{"compound": "Si (elemental silicon)", "system": "Au_Si-B_Si complex, q = +1, S = 1/2, approximately C_3v symmetry", "method": "PBEsol on HSE06 geometries", "remark": "sensitive to the k-mesh", "integrated spin density summed over all Au sites [electrons]": 0.10, "integrated spin density summed over all B sites [electrons]": 0.20, "integrated spin density summed over all Si sites [electrons]": 0.70}